Calculated properties

orthorhombic ordered CGe0.5Si3.5 in Imm2
functional: MS2
density of states within about 0.2 eV of the Fermi level: 0.037 states/eV per atom

tetragonal potassium copper arsenide (KCu2As2) in I4/mmm
functional: SG4
density of states within about 0.2 eV of the Fermi level: 0.289 states/eV per atom

Ta2CoAl3 in R-3m
functional: r2SCAN+rVV10
density of states within about 0.2 eV of the Fermi level: 0.740 states/eV per atom

orthorhombic intermetallic Ca3In2Sn in Cmmm
functional: DFT-LDA
remark: doubtful
density of states within about 0.2 eV of the Fermi level: 0.366 states/eV per atom

L12 VIr3
functional: MGGAC
density of states within about 0.2 eV of the Fermi level: 0.447 states/eV per atom
mean Fermi velocity: 5.407 10⁵ m/s

delta-Sb2Te, biaxially strained by +2% in the (0001) plane
functional: rVV10
density of states within about 0.2 eV of the Fermi level: 0.053 states/eV per atom
energy relative to the unstrained cell: 5.529 meV/atom
mean in-plane stress, positive in tension: 1.319 GPa

hexagonal lithium gold arsenide (Li2AuAs) in P6_3/mmc
functional: HSEsol
density of states within about 0.2 eV of the Fermi level: 0.065 states/eV per atom

tetragonal cobalt zirconium germanide (Co2ZrGe2) in I4/mmm
functional: DFT-LDA
density of states within about 0.2 eV of the Fermi level: 0.600 states/eV per atom
shear modulus (Hill average): 93.68 GPa
Young's modulus (Hill average): 241.0 GPa
elastic constant C11: 287.9 GPa
elastic constant C12: 130.8 GPa
elastic constant C13: 136.4 GPa

trigonal ordered Sr0.5Ca0.5PtGa in P-3m1, cell parameters taken from SrYPt2Ga2
functional: HSE06 hybrid DFT
density of states within about 0.2 eV of the Fermi level: 0.541 states/eV per atom

tetragonal tantalum boride (Ta3B2) in P4/mbm
functional: HSE06 hybrid DFT
density of states within about 0.2 eV of the Fermi level: 0.212 states/eV per atom

tetragonal intermetallic Ta3Mo5 in P4/mmm
functional: LDA (VWN)
density of states within about 0.2 eV of the Fermi level: 0.480 states/eV per atom

tetragonal copper oxide (CuO) in P4_2/mmc, uniaxial strain ∥ [100]: -0.8%
functional: HSE06 hybrid DFT
density of states within about 0.2 eV of the Fermi level: 0.365 states/eV per atom
mean Fermi velocity: 4.111 10⁵ m/s
energy relative to the unstrained cell: 0.273 meV/atom
uniaxial stress, positive in tension: -0.974 GPa

In5NAs4 in Imm2
functional: r2SCAN meta-GGA
density of states within about 0.2 eV of the Fermi level: 0.021 states/eV per atom

rhombohedral tantalum nitride (Ta3N2) in R-3c
functional: r2SCAN meta-GGA
density of states within about 0.2 eV of the Fermi level: 0.428 states/eV per atom

orthorhombic lanthanum copper silicide (La2CuSi) in Pmmm
functional: HSE06 hybrid DFT
density of states within about 0.2 eV of the Fermi level: 0.502 states/eV per atom
shear modulus (Hill average): 23.32 GPa
Young's modulus (Hill average): 61.37 GPa
Poisson's ratio (Hill average): 0.316
longitudinal speed of sound in a polycrystal: 3.773 km/s
transverse speed of sound in a polycrystal: 1.957 km/s

trigonal TiMoS3Se in P3m1, uniaxial strain ∥ [11-20]: +0.75%
functional: r2SCAN+rVV10
density of states within about 0.2 eV of the Fermi level: 0.358 states/eV per atom

tetragonal strontium platinum tin silicide (SrPtSn2Si) in I4mm
functional: r2SCAN meta-GGA
density of states within about 0.2 eV of the Fermi level: 0.261 states/eV per atom

cubic intermetallic AuAgCuZn in F-43m
functional: DFT-LDA
density of states within about 0.2 eV of the Fermi level: 0.282 states/eV per atom
mean Fermi velocity: 12.47 10⁵ m/s

La3Bi2Te in Immm
functional: HSE06 hybrid DFT
density of states within about 0.2 eV of the Fermi level: 0.290 states/eV per atom

tetragonal palladium cadmium arsenide (Pd5CdAs) in P4/mmm, cell parameters taken from Pd5InAs
functional: rVV10
density of states within about 0.2 eV of the Fermi level: 0.367 states/eV per atom

trigonal Ca2Au2PBi in P3m1, under an applied pressure of 4 GPa
functional: MS1
density of states within about 0.2 eV of the Fermi level: 0.102 states/eV per atom

Ta4AlW5 in P4/mmm
functional: DFT-LDA
density of states within about 0.2 eV of the Fermi level: 0.718 states/eV per atom

orthorhombic Cu2ZnGeSe2Te2 in Fmm2
functional: DFT (PBEsol)
density of states within about 0.2 eV of the Fermi level: 0.117 states/eV per atom
shear modulus (Hill average): 25.67 GPa
Young's modulus (Hill average): 67.67 GPa
Poisson's ratio (Hill average): 0.318
longitudinal speed of sound in a polycrystal: 4.044 km/s
transverse speed of sound in a polycrystal: 2.089 km/s

orthorhombic ordered Hf0.5Ti0.5Nb4 in Cmmm
functional: DFT (PBEsol)
density of states within about 0.2 eV of the Fermi level: 1.537 states/eV per atom